Relaxed structures from a DFT study of the gas-phase protolysis Ga(CH3O)2(CH3) + CH3OH → Ga(CH3O)3 + CH4

They can include metastable forms and fragments. Learned potentials proposed many of the starting structures.

A free molecule (3 C, 1 Ga, 9 H and 2 O atoms, singlet), relaxed in ωB97X-D3(BJ):
15
pbc="F F F"
Ga 0.539 -0.022 0.057
C 1.608 0.057 1.678
H 1.32 -0.75 2.369
H 1.453 1.015 2.196
H 2.675 -0.047 1.437
C -2.014 0.239 1.185
H -2.621 1.16 1.126
H -2.706 -0.614 1.307
H -1.399 0.303 2.104
O -1.247 0.083 0.012
C 0.444 -0.286 -2.729
H -0.637 -0.246 -2.508
H 0.652 -1.226 -3.27
H 0.69 0.554 -3.403
O 1.244 -0.22 -1.562

The reactants' complex (4 C, 1 Ga, 13 H and 3 O atoms, singlet), relaxed in ωB97X-D3(BJ):
21
pbc="F F F"
Ga -0.365 -0.462 0.405
C -0.823 -1.51 1.984
H -0.427 -2.533 1.894
H -1.915 -1.581 2.103
H -0.407 -1.052 2.894
C -1.467 2.067 1.083
H -2.425 2.063 0.527
H -1.663 1.643 2.088
H -1.171 3.122 1.222
O -0.456 1.375 0.392
C -0.562 -0.393 -2.402
H -0.501 0.691 -2.188
H -1.508 -0.571 -2.946
H 0.264 -0.65 -3.094
O -0.501 -1.187 -1.242
C 2.518 -0.396 -0.692
H 3.564 -0.109 -0.501
H 2.446 -1.483 -0.814
H 2.151 0.088 -1.609
O 1.706 -0.041 0.438
H 1.544 0.92 0.458
